Task: estimate the r²SCAN+U result for a (101̄0)-oriented 4H-strontium manganese trioxide surface (terminated by a half layer of Sr₂O₂, with 2 O beneath).
Answer: energy of the lowest unoccupied surface state below the CBM 0.31 eV and isotropic surface stress f (tensile positive) 0.1 N/m

Q: What does r²SCAN+U give for a (001)-oriented MnVSbO₆ surface in Pbcn (O-terminated, with O and O beneath)?
A: The energy of the lowest unoccupied surface state below the CBM is 0.26 eV and the isotropic surface stress f (tensile positive) is 1.9 N/m.

Q: What does r2SCAN give for a (110)-oriented nickel thioindate surface in Imma (terminated by a half layer of In, with S beneath)?
A: The energy of the lowest unoccupied surface state below the CBM is 0.81 eV and the isotropic surface stress f (tensile positive) is 1.6 N/m.

Q: What does r2SCAN give for the (11-20) surface of CdAl4As4Se in R3m (ending in CdAl4As4Se over CdAl4As4Se)?
A: The energy of the lowest unoccupied surface state below the CBM is 0.46 eV and the isotropic surface stress f (tensile positive) is 0.7 N/m.

Task: estimate the r2SCAN result for a (101̄0)-oriented manganous ferrocyanide surface in P3̄1m (terminated by 2 N, with Mn beneath).
Answer: energy of the lowest unoccupied surface state below the CBM 0.11 eV and isotropic surface stress f (tensile positive) -0.2 N/m

Q: What does r²SCAN+U give for a (110)-oriented V₂SiO₄ surface in Fd3̄m (terminated by a half layer of V, with O beneath)?
A: The energy of the lowest unoccupied surface state below the CBM is 1.68 eV and the isotropic surface stress f (tensile positive) is -0.1 N/m.

Q: What does r2SCAN give for the (10-1) surface of Ca2VN3 in C2/c (ending in CaV over CaN2)?
A: The energy of the lowest unoccupied surface state below the CBM is 0.96 eV and the isotropic surface stress f (tensile positive) is 0.6 N/m.

Q: What does r2SCAN give for a (101)-oriented Ba₃TiO₅ surface in I4/mcm (terminated by a half layer of O, with O and Ba beneath)?
A: The energy of the lowest unoccupied surface state below the CBM is 0.10 eV and the isotropic surface stress f (tensile positive) is 0.2 N/m.

Task: estimate the r²SCAN+rVV10 result for the (10-17) surface of SiAsSe3 in R-3 (ending in Se over Se (out of SiSe), Si (out of SiSe), Se, As and Se).
Answer: energy of the lowest unoccupied surface state below the CBM 0.13 eV and isotropic surface stress f (tensile positive) 0.2 N/m

Task: estimate the r2SCAN result for a (101)-oriented MgAlF₅ surface in Immm (terminated by a half layer of AlF₂, with F beneath).
Answer: energy of the lowest unoccupied surface state below the CBM 0.40 eV and isotropic surface stress f (tensile positive) 0.7 N/m

Q: What does r2SCAN give for a (001)-oriented Ba₃Sc₂O₅S surface in P4/mmm (terminated by a half layer of S, with Ba beneath)?
A: The energy of the lowest unoccupied surface state below the CBM is 1.13 eV and the isotropic surface stress f (tensile positive) is -1.1 N/m.

Q: What does r2SCAN give for a (011̄5)-oriented alpha-silver aluminium oxide surface (terminated by a half layer of Ag, with O beneath)?
A: The energy of the lowest unoccupied surface state below the CBM is 0.44 eV and the isotropic surface stress f (tensile positive) is 1.2 N/m.

Q: What does r2SCAN give for a (0001)-oriented Ba₂H₃I surface in P3̄m1 (terminated by a half layer of I, with Ba beneath)?
A: The energy of the lowest unoccupied surface state below the CBM is 0.17 eV and the isotropic surface stress f (tensile positive) is 0.0 N/m.

Q: What does r²SCAN+rVV10 give for a (110)-oriented InAl₄Sb₅ surface in Imm2 (terminated by a half layer of In, with Sb beneath)?
A: The energy of the lowest unoccupied surface state below the CBM is 0.75 eV and the isotropic surface stress f (tensile positive) is 1.4 N/m.

Q: What does r2SCAN give for a (001)-oriented DyAsTe surface in Pnma (Dy-terminated, with Te beneath) (remark: 4f levels left out)?
A: The energy of the lowest unoccupied surface state below the CBM is 0.13 eV and the isotropic surface stress f (tensile positive) is 0.1 N/m.

Task: estimate the r2SCAN result for a (100)-oriented Sr₂ScO₃F surface in P4/nmm (Sr₂ScO₃F-terminated, with Sr₂ScO₃F beneath).
Answer: energy of the lowest unoccupied surface state below the CBM 0.87 eV and isotropic surface stress f (tensile positive) 0.9 N/m